## methylated a-SiO<sub>2</sub> slab modeling SiOCH, bearing 2.8 Si-CH<sub>3</sub> groups and 1.4 OH groups per nm², reaction CoCp(CO)2 → Co(C5H5)(CO)* + CO (CoCp(CO)2 = dicarbonyl(cyclopentadienyl)cobalt) at a full inhibitor layer of acetic acid (bound by AcOH + OH* → C2H3O2* + H2O; 0.7 per nm²), A = 1.45 nm² per cell
r2SCAN+rVV10 results
remark: one patch of a glass that a learned potential made; the slab may have a lower form
transition-state Co–O distance (reacting atoms): 2.10 Å
transition-state Co–C distance (reacting atoms): 2.70 Å

## pristine Cu(111), reaction [C2H3O2]* + CoCp(CO)2 → [C2H3O2]Co(C5H5)(CO)* + CO (CoCp(CO)2 = dicarbonyl(cyclopentadienyl)cobalt) at a full inhibitor layer of acetic acid (bound by AcOH → C2H3O2* + ½ H2; 6.7 per nm²), A = 1.48 nm² per cell
r2SCAN+rVV10 results
remark: its electronic state is in doubt
transition-state Co–O distance (reacting atoms): 2.01 Å
transition-state Co–C distance (reacting atoms): 2.11 Å